DFT results

[r²SCAN+rVV10] amorphous SiO2 slab bearing 4.1 OH per square nanometer of surface, band of the bend of CH bonded to two C and Ru (mixed with the C-C stretch of CH bonded to two C and Ru; the 3rd highest in wavenumber of 4 such; 2 modes per cell) at the reacting site before the step O-H* + O-Ru(C5H5)* → (O)2Ru* + CpH (earlier: RuCp2 binds at O-H and loses Cp as CpH), 1.5 nm² supercell (remark: such values missed their lab check in r2SCAN+rVV10; one small patch, and a learned potential made the glass): harmonic wavenumber (intensity-weighted mean) = 1012 cm-1, harmonic wavenumber with D in place of H = 779 cm-1